Calculated properties

Q: What does r2SCAN give for the (100) surface plane of V4SiSb2 (I4/mcm) (V-terminated, with Sb beneath)?
A: The electron work function is 4.43 eV.

Q: What does r2SCAN give for the (11-20) surface plane of Fe6Ge2B (P-62m) (Fe-terminated, with 2 Fe and Ge2B beneath and, on the other side, Fe-terminated, with 2 Fe beneath)?
A: The averaged surface energy E_surf is 1.88 J m-2 and the mean direction-averaged surface stress (tensile positive) is 2.2 N/m.

Task: estimate the HSE06 result for the (001) surface plane of ordered MgSn0.5Si0.5P2 (I-4) (terminated by a half layer of MgSn, with 2 P beneath, from the bulk band edges).
Answer: ionization energy 6.01 eV

Q: What does r2SCAN give for the (310) surface plane of Sr2Cu(PO4)2 (C2/m) (terminated by 2 O, with O beneath)?
A: The depth of empty surface states below the conduction band minimum is 0.71 eV and the mean of the two principal surface stresses (tension positive) is 1.3 N/m.

Task: estimate the r2SCAN result for the (001) surface of CrSnO4 (P21/c) (ending in O over O and CrSn).
Answer: specific surface energy 1.44 J m-2

Q: What does r2SCAN give for the (100) surface of SrMgF4 (Cmc21) (ending in SrMgF4 over SrMgF4)?
A: The outward shift δz of outer F atoms with respect to mid-slab is 0.04 Å, the outward shift δz of outer Sr atoms with respect to mid-slab is -0.16 Å and the outward shift δz of outer Mg atoms with respect to mid-slab is -0.07 Å.

Task: estimate the HSE06 result for the (10-11) surface plane of Sr2NBr (R-3m) (terminated by a half layer of Br, with Sr beneath, from the bulk band edges).
Answer: ionization energy 3.92 eV

Task: estimate the r2SCAN result for the (011) surface plane of Ho2Cu(SO4)2(TeO3)2 (P-1) (terminated by a half layer of O, with a half layer of S2O2, O, a half layer of O and Ho beneath, from the bulk band edges) (remark: 4f levels left out).
Answer: ionization energy 8.66 eV

Task: estimate the r²SCAN with HSE06 band edges result for a missing tantalum atom in CaAlTaO5 (C2/c).
Answer: no. of unpaired electrons for defect charge +3 0.00, no. of unpaired electrons for defect charge +1 0.00, no. of unpaired electrons for defect charge 0 1, no. of unpaired electrons for defect charge -1 0.00, no. of unpaired electrons for defect charge -3 0.00 and no. of unpaired electrons for defect charge -4 1

Task: estimate the r2SCAN result for the (101) surface plane of TlEuMo2O8 (P4/nnc) (terminated by a half layer of Tl, with O beneath, from the bulk band edges).
Answer: electron affinity χ 7.17 eV

Task: estimate the r2SCAN result for the (10-10) surface of SmCuSn (P63mc) (ending in CuSn over 2 Sm).
Answer: mean of the two principal surface stresses (tension positive) 0.3 N/m

Q: What does r2SCAN give for the (010) surface plane of CaCu2O4 (Pmna) (terminated by a half layer of O, with Cu beneath, from the bulk band edges)?
A: The ionization energy is 7.80 eV.